Computed values

## Ga1 P1, interstitial H (H_{i})
HSE06 hybrid DFT results
d_min(H–P), q = +1: 1.41 Å
d_min(H–Ga), q = -1: 1.73 Å

## cubic AlP, interstitial H (H_{i})
r2SCAN meta-GGA results
d_min(H–P), q = +1: 1.40 Å
d_min(H–Al), q = -1: 1.90 Å